Simulation summary

[hybrid DFT (HSE06)] copper germanium sulphide (Imm2): volume = 18.6 Å³ per atom
[r²SCAN+rVV10] In2Ga2AlN5 (R3m) (remark: doubtful: it includes the strain energy of another functional's geometry): formation energy = -0.57 eV per atom
[GFN1-xTB (tight binding)] gamma-trisilicon tetranitride (Fd-3m), +4.5% [111] uniaxial strain: energy relative to the unstrained cell = 26.06 meV/atom, uniaxial stress, positive in tension = 20.23 GPa
[rVV10] Sn2Ge3SeTe4 (R3m): lattice constant a = 4.333 Å, lattice constant c = 55.71 Å, density = 5.746 g/cm³, mean distance to the nearest neighbour = 2.933 Å
[r²SCAN+SOC] CsRbThBaS4 (P2/m): computed smallest direct gap = 2.589 eV
[MACE-MPA-0 (machine-learned potential)] CaAg2SiS4 (I222): elastic Debye temperature = 211.8 K
[DFT (PBEsol)] BaSrCuAs2 (Cmc21): formation energy = -0.80 eV per atom
[PBEsol+D3(BJ)] AsSeCl (R3m): electron effective mass = 0.25 electron masses